When NbMoN2 [No. 164] (uniaxial [0001] strain of -3%) is calculated with PW91, the D(E) averaged from about 0.2 eV below to about 0.2 eV above EF is 0.383 states/eV per atom.

We ran PBEsol on Cu2PbSnTe4 [No. 82] and found that its D(E) averaged from about 0.2 eV below to about 0.2 eV above EF is 0.459 states/eV per atom.

When Sr2GaMnO5F [No. 47] is calculated with r2SCAN (remark: not the ground state; doubtful), the D(E) averaged from about 0.2 eV below to about 0.2 eV above EF is 0.050 states/eV per atom and the spin polarization P close to the Fermi level is -18.37 %.

When Ni2Cu2In3Sn [No. 25] is calculated with PBEsol, the D(E) averaged from about 0.2 eV below to about 0.2 eV above EF is 0.500 states/eV per atom.

We ran PBEsol on Au2AgSn [No. 225] and found that its D(E) averaged from about 0.2 eV below to about 0.2 eV above EF is 0.235 states/eV per atom and its mean carrier speed at the Fermi energy is 9.464 10⁵ m/s.

When Mn2Co2N [No. 123] ((110) biaxial strain, ε = -1%) is calculated with AM05, the D(E) averaged from about 0.2 eV below to about 0.2 eV above EF is 1.308 states/eV per atom, the spin polarization P close to the Fermi level is 11.19 % and the largest local spin magnetic moment μ_spin is 1.804 Bohr magnetons.

When PtPdGeSi [Pmn21] (on the lattice of PtNiGeSi) is calculated with revPBE, the D(E) averaged from about 0.2 eV below to about 0.2 eV above EF is 0.208 states/eV per atom.

We ran rev-vdW-DF2 on SnCdO2 [No. 129] (at the lattice parameters of SnGeO2) and found that its D(E) averaged from about 0.2 eV below to about 0.2 eV above EF is 0.583 states/eV per atom.

We ran optB86b-vdW on epsilon-NbN [P63/mmc] (started as P63/mmc (form 1)) and found that its D(E) averaged from about 0.2 eV below to about 0.2 eV above EF is 0.566 states/eV per atom.

We ran RPBE on rock-salt TiN [No. 225] and found that its D(E) averaged from about 0.2 eV below to about 0.2 eV above EF is 0.438 states/eV per atom and its mean carrier speed at the Fermi energy is 6.877 10⁵ m/s.

When YBaCuMnO5 [P4mm] is calculated with PBEsol, the D(E) averaged from about 0.2 eV below to about 0.2 eV above EF is 0.229 states/eV per atom, the spin polarization P close to the Fermi level is 67.13 % and the largest local spin magnetic moment μ_spin is 3.294 Bohr magnetons.

When GeSiCSn [R3m] is calculated with PBE+D3(BJ), the D(E) averaged from about 0.2 eV below to about 0.2 eV above EF is 0.048 states/eV per atom.